Computed values

Q: What does EAM (force field) give for the (1 1 0) surface of AuCu2 (I4/mmm) (d_slab = 6.5 Å)?
A: The γ_surf is 1.33 J m-2.

Q: What does SevenNet-l3i5+D3(BJ) (machine-learned potential) give for the (100) surface of RbCl2 (I4/mmm) (4.5 Å film)?
A: The γ_surf is 0.24 J m-2.

Q: What does r²SCAN+D3(BJ)-ATM give for the (10-11) surface of Rh2ZnSn4 (R-3m) (11.1 Å film)?
A: The γ_surf is 1.03 J m-2.

Q: What does HSE give for the (10-11) surface of Ta2C (P-31m) (d_slab = 10.1 Å) (remark: doubtful: it includes the strain energy of another functional's geometry)?
A: The γ_surf is 3.24 J m-2.